We ran r²SCAN on HSE06 geometries on Pb on the Zr site (PbZr) in m-ZrO₂ (charge +1, spin 1/2, about C1 symmetry, nucleus: O with 2 Zr at 2.08 to 2.13 Å, 1 O at 2.31 Å and 1 Pb at 2.49 Å, with the most spin) (remark: in a test radical the isotropic part was over 25% off the all-electron value) and found that its isotropic ¹⁷O HFCC is -74.8 MHz and its electron–nuclear dipolar coupling constant T for ¹⁷O (A∥ = A_iso + 2T) is -78.7 MHz.
We ran DD-PBE0 on HSE06 geometries on the complex formed by La on the Zr site and Sc on the Hf site (LaZr–ScHf) in ordered Hf₀.₅Zr₀.₅O₂ [Pc] (polar orthorhombic phase, Hf and Zr in alternate (001) planes, charge -1, spin 1/2, about C1 symmetry, nucleus: O with 1 O at 2.09 Å, 1 Hf at 2.16 Å, 2 Zr at 2.18 to 2.23 Å and 1 Sc at 2.40 Å, 2.09 Å from the atom with the most spin) (remark: this charge is never the stable one) and found that its isotropic ¹⁷O HFCC is -71.4 MHz, its electron–nuclear dipolar coupling constant T for ¹⁷O (A∥ = A_iso + 2T) is -63.3 MHz, its ¹⁷O CQ is -6.01 MHz and its N↑ − N↓ in the atom's Voronoi cell is 0.388 electrons.
When Mg on Ti's site next to Mg on Ti's site in rutile TiO2 [P42/mnm] (charge -1, spin 1/2, about C1 symmetry, nucleus: O with 1 O at 1.32 Å, 2 Mg at 2.03 to 2.25 Å and 1 Ti at 2.56 Å, 1.32 Å from the atom with the most spin) is calculated with PBEsol on HSE06 geometries (remark: this charge is never the stable one), the isotropic ¹⁷O HFCC is -19.8 MHz, the electron–nuclear dipolar coupling constant T for ¹⁷O (A∥ = A_iso + 2T) is -67.6 MHz and the N↑ − N↓ in the atom's Voronoi cell is 0.395 electrons.
When the complex formed by N on the O site and a vacancy on the O sublattice (NO–VO) in zircon (ZrSiO₄) (charge +2, spin 1/2, about Cs symmetry, nucleus: O with 1 Si at 1.63 Å and 2 Zr at 2.10 to 2.37 Å, 2.94 Å from the atom with the most spin, mean of 2 alike) is calculated with HSE06, the isotropic ¹⁷O HFCC is -4.75 MHz, the electron–nuclear dipolar coupling constant T for ¹⁷O (A∥ = A_iso + 2T) is -2.45 MHz, the ¹⁷O CQ is -2.79 MHz, the asymmetry parameter of the electric-field-gradient (EFG) tensor is 0.83, the N↑ − N↓ in the atom's Voronoi cell is 0.013 electrons and the spin-up minus spin-down s occupation in the atom's PAW sphere is 0.001 electrons.
We ran DD-PBE0 on HSE06 geometries on S on O's site next to interstitial F in monoclinic HfO2 [P21/c] (charge 0, spin 1/2, on the O site with 3 Hf at a mean 2.08 Å, about C1 symmetry, nucleus: O with 3 Hf at 2.11 to 2.14 Å and 1 S at 2.24 Å, 2.24 Å from the atom with the most spin) (remark: this charge is never the stable one) and found that its isotropic ¹⁷O HFCC is -88.3 MHz, its electron–nuclear dipolar coupling constant T for ¹⁷O (A∥ = A_iso + 2T) is -42.2 MHz, its ¹⁷O CQ is -2.88 MHz and its N↑ − N↓ in the atom's Voronoi cell is 0.251 electrons.
When La on Hf's site next to La on Hf's site in HfSiO4 [I41/amd] (charge -1, spin 1/2, about C2h symmetry, nucleus: O with 1 Si at 1.61 Å and 2 La at 2.33 to 2.38 Å, with the most spin, mean of 2 alike) is calculated with DD-PBE0 on HSE06 geometries, the isotropic ¹⁷O HFCC is -21.0 MHz, the electron–nuclear dipolar coupling constant T for ¹⁷O (A∥ = A_iso + 2T) is -45.0 MHz and the N↑ − N↓ in the atom's Voronoi cell is 0.275 electrons.
We ran HSE06 on the complex formed by Ca on the Y site and Hf on the Y site (CaY–HfY) in bixbyite Y₂O₃ (charge +1, spin 1/2, on the Y site with 6 O at a mean 2.28 Å and the Y site with 6 O at a mean 2.28 Å, about C1 symmetry, nucleus: O with 4 Y at 2.25 to 2.33 Å, 2.85 Å from the atom with the most spin) and found that its isotropic ¹⁷O HFCC is -6.96 MHz, its electron–nuclear dipolar coupling constant T for ¹⁷O (A∥ = A_iso + 2T) is -10.1 MHz, its N↑ − N↓ in the atom's Voronoi cell is 0.058 electrons, its spin-up minus spin-down s occupation in the atom's PAW sphere is 0.001 electrons and its local p-channel spin population (PAW-sphere projection) is 0.053 electrons.
We ran DD-PBE0 on HSE06 geometries on the complex formed by Zn on the Ga site and an interstitial Li atom (Zn_Ga–Liᵢ) in monoclinic Ga₂O₃ (charge +2, spin 1, on the Ga site with 4 O at a mean 1.84 Å, about Cs symmetry, nucleus: O with 1 Li at 1.89 Å and 2 Ga at 1.89 to 2.02 Å, with the most spin, mean of 2 alike) and found that its isotropic ¹⁷O HFCC is -37.0 MHz, its electron–nuclear dipolar coupling constant T for ¹⁷O (A∥ = A_iso + 2T) is -60.5 MHz, its ¹⁷O CQ is -12.1 MHz and its N↑ − N↓ in the atom's Voronoi cell is 0.786 electrons.
When the complex formed by O on the N site and Zr on the Al site (ON–ZrAl) in 2H-AlN (charge 0, spin 1, about Cs symmetry, nucleus: O with 3 Al at 1.82 to 1.97 Å and 1 Zr at 2.21 Å, part of the defect, 2.21 Å from the atom with the most spin) is calculated with r²SCAN on HSE06 geometries (remark: the ground state is unsure; in a test radical the isotropic part was over 25% off the all-electron value), the isotropic ¹⁷O HFCC is -24.6 MHz and the electron–nuclear dipolar coupling constant T for ¹⁷O (A∥ = A_iso + 2T) is -3.79 MHz.
We ran r²SCAN on HSE06 geometries on the complex formed by Mg on the In site and Mg on the In site (MgIn–MgIn) in bixbyite In₂O₃ [Ia3̄] (charge -1, spin 1/2, on the In site with 6 O at a mean 2.18 Å and the In site with 6 O at a mean 2.19 Å, about C1 symmetry, nucleus: O with 3 In at 2.14 to 2.20 Å and 1 Mg at 2.18 Å, 2.8 Å from the atom with the most spin) (remark: this charge is never the stable one; in a test radical the isotropic part was over 25% off the all-electron value) and found that its isotropic ¹⁷O HFCC is -5.24 MHz and its electron–nuclear dipolar coupling constant T for ¹⁷O (A∥ = A_iso + 2T) is -7.80 MHz.
We ran r²SCAN on HSE06 geometries on the complex formed by Si on the Al site and Si on the Al site (SiAl–SiAl) in theta-Al₂O₃ (charge +1, spin 1/2, on the Al site with 4 O at a mean 1.77 Å and the Al site with 4 O at a mean 1.77 Å, about Cs symmetry, nucleus: O with 2 Si at 1.73 Å and 1 Al at 1.88 Å, 1.73 Å from the atom with the most spin) (remark: this charge is never the stable one; in a test radical the isotropic part was over 25% off the all-electron value) and found that its isotropic ¹⁷O HFCC is -178 MHz and its electron–nuclear dipolar coupling constant T for ¹⁷O (A∥ = A_iso + 2T) is -19.0 MHz.
When Ag on Zn's site next to S on O's site in wurtzite ZnO [P63mc] (charge 0, spin 1/2, about C3v symmetry, nucleus: O with 4 Zn at 2.01 to 2.02 Å, 2.67 Å from the atom with the most spin) is calculated with DD-PBE0 on HSE06 geometries, the isotropic ¹⁷O HFCC is -22.2 MHz, the electron–nuclear dipolar coupling constant T for ¹⁷O (A∥ = A_iso + 2T) is -4.84 MHz, the ¹⁷O CQ is -0.69 MHz and the N↑ − N↓ in the atom's Voronoi cell is 0.031 electrons.
When Ni on La's site in hexagonal La2O3 [P-3m1] (charge -1, spin 1, about C3v symmetry, nucleus: O with 1 Ni at 2.00 Å and 3 La at 2.33 Å, 2.0 Å from the atom with the most spin) is calculated with DD-PBE0 on HSE06 geometries, the isotropic ¹⁷O HFCC is -18.0 MHz, the electron–nuclear dipolar coupling constant T for ¹⁷O (A∥ = A_iso + 2T) is -6.67 MHz, the ¹⁷O CQ is -3.24 MHz and the N↑ − N↓ in the atom's Voronoi cell is 0.072 electrons.
When Fe on the Mg site (FeMg) in periclase (MgO) (charge +2, spin 2, about D4h symmetry, nucleus: O with 1 Fe at 1.90 Å and 5 Mg at 2.14 to 2.39 Å, 1.9 Å from the atom with the most spin, mean of 4 alike) is calculated with r²SCAN on HSE06 geometries (remark: in a test radical the isotropic part was over 25% off the all-electron value), the isotropic ¹⁷O HFCC is -6.06 MHz and the electron–nuclear dipolar coupling constant T for ¹⁷O (A∥ = A_iso + 2T) is 2.27 MHz.
When Al on C's site next to O on C's site in C [Fd-3m] (charge 0, spin 1/2, about Cs symmetry, nucleus: O with 2 C at 1.45 Å and 1 Al at 1.71 Å, part of the defect, 2.09 Å from the atom with the most spin) is calculated with PBEsol on HSE06 geometries, the isotropic ¹⁷O HFCC is -196 MHz, the electron–nuclear dipolar coupling constant T for ¹⁷O (A∥ = A_iso + 2T) is -12.3 MHz, the ¹⁷O CQ is -10.5 MHz and the N↑ − N↓ in the atom's Voronoi cell is 0.092 electrons.